DFT results

Formula  Space group  System  Method  Remark  Result
CuAu-ordered Ga2PAs  P-4m2  +1% biaxial strain in the (001) plane  DFT-PBEsol  doubtful: the k-mesh, or the interpolation on it, may be too coarse  orientationally averaged electronic relative permittivity εr,∞ 12.47
MgScAlHfO6  #146  -  EV93  -  orientationally averaged electronic relative permittivity εr,∞ 3.900; long-wavelength index of refraction (isotropic average) 1.975; extraordinary minus ordinary refractive index -0.017
Sc3YGaN5  #44  -  DFT-PBEsol  doubtful  orientationally averaged electronic relative permittivity εr,∞ 11.10; long-wavelength index of refraction (isotropic average) 3.331
MgTe  #216  -  DFT-PBEsol  -  orientationally averaged electronic relative permittivity εr,∞ 5.583; long-wavelength index of refraction (isotropic average) 2.363; extraordinary minus ordinary refractive index 0.000
InBAl2N4  P3m1  -  AK13  -  orientationally averaged electronic relative permittivity εr,∞ 5.284; long-wavelength index of refraction (isotropic average) 2.299
GaAl5As6  #25  under 2 GPa pressure  DFT-PBEsol  doubtful  orientationally averaged electronic relative permittivity εr,∞ 9.980; long-wavelength index of refraction (isotropic average) 3.159
C46H44N6Se2  P-1  -  r2SCAN+D3(BJ)  doubtful  orientationally averaged electronic relative permittivity εr,∞ 4.975; long-wavelength index of refraction (isotropic average) 2.230
Na2AgCoCl6  #164  -  DFT-PBEsol  doubtful  orientationally averaged electronic relative permittivity εr,∞ 3.464; long-wavelength index of refraction (isotropic average) 1.861
B3P2As  #25  under 16 GPa pressure  DFT-PBEsol  doubtful  orientationally averaged electronic relative permittivity εr,∞ 9.522; long-wavelength index of refraction (isotropic average) 3.086
ordered Sr5N2Se0.5S1.5  #1  -  DFT-PBEsol  doubtful  orientationally averaged electronic relative permittivity εr,∞ 6.044; long-wavelength index of refraction (isotropic average) 2.458
In4P3As  R3m  -  DFT-r2SCAN  doubtful  orientationally averaged electronic relative permittivity εr,∞ 10.37; long-wavelength index of refraction (isotropic average) 3.220
RbAlP  #12  -  DFT-PBEsol  doubtful  orientationally averaged electronic relative permittivity εr,∞ 8.026; long-wavelength index of refraction (isotropic average) 2.833
ordered Zr0.5Ti0.5NiSi  #160  -  DFT-PBEsol  doubtful  orientationally averaged electronic relative permittivity εr,∞ 21.26; long-wavelength index of refraction (isotropic average) 4.610
PbCa3O4  Pm-3m  -  DFT-PBEsol  doubtful  orientationally averaged electronic relative permittivity εr,∞ 8.129; long-wavelength index of refraction (isotropic average) 2.851
Ba2ScNbO6  #38  under biaxial strain of -3% in the (010) plane  DFT-PBEsol  doubtful  orientationally averaged electronic relative permittivity εr,∞ 5.271; long-wavelength index of refraction (isotropic average) 2.296
ordered Cd0.25Zn0.75Se0.5Te0.5  #25  -  DFT-PBEsol  doubtful  orientationally averaged electronic relative permittivity εr,∞ 8.938; long-wavelength index of refraction (isotropic average) 2.990